PBE0-D3(BJ)/SMD//B3LYP-D4 with 12 explicit outer waters run on the aqueous equilibrium [SiO2(OH)2]²⁻ + C2H6O2 ⇌ [SiO2(C2H5O2)(OH)]²⁻ + H2O, ligand, in any protonation state: ethylene glycol (remark: not checked against measurements, and ωB97M-V/SMD's mean absolute error on binding constants is 1.8 log units) finished: log10 equilibrium constant (25 °C) = 0.9
LC-ωPBE-D3(BJ)/SMD//B3LYP-D4 with no outer waters run on reaction [TaF4(OH)(H2O)] + HF ⇌ [TaF5(H2O)2] in aqueous solution (remark: not checked against measurements, and ωB97M-V/SMD's mean absolute error on binding constants is 8.1 log units) finished: log10 equilibrium constant (25 °C) = -0.5